| compound | space group | method | result |
|---|---|---|---|
| orthorhombic BaHf2SrTe6 | Pmc21, No. 26 | HSE06 | calculated least direct gap 0.26 eV |
| rhombohedral Co2IO6 | R3, No. 146 | r²SCAN | net moment 0.00 μB/atom |
| KMnGeO4 | Pnma | r2SCAN+U+rVV10 | energy of formation -1.91 eV/atom |
| tetragonal Co3Ge2Mn2Ni | I-42d, No. 122 | r²SCAN | largest atomic moment 3.39 μB; magnetisation 1.36 T; size of the spin polarisation at Fermi level 100 %; lead of parallel spins over the best other order 187 meV per magnetic atom |
| orthorhombic AgFRaSe | Cmme, No. 67 | DD-r2SCANH with spin-orbit coupling | calculated band gap 3.59 eV |
| PaTe3 | Cmcm | rev-vdW-DF2 | volume 29.1 Å³/atom |
| monoclinic AlGaLa2O6 | P21/c, No. 14 | HSE06 | calculated band gap 5.55 eV |
| hexagonal CsHfTe3 | P63/mmc, No. 194 | r²SCAN | energy of formation -1.01 eV/atom |